EAM (force field) run on NiCu2 (C2/m), at 16 GPa finished: V/N = 10.5 Å^3/atom
v2-sregTM run on Ag1 Ni2 S4 V1 (P-42m) (remark: doubtful: the average over energy may be far from the value at the Fermi level itself, and can even change the other way) finished: electronic DOS in a window of about ±0.2 eV centered on the Fermi energy = 0.607 states/eV per atom
DFT-LDA run on Cs2 F6 Fe1 (P-3m1), spins alternating (10-10) planes (remark: doubtful: it includes the strain energy of another functional's geometry) finished: relative energy vs. the run started from ferromagnetic order = -128.6 meV per Fe atom
HSE06 hybrid DFT run on As1 Ga1 In2 P2 (Cm) finished: V/N = 24.6 Å^3/atom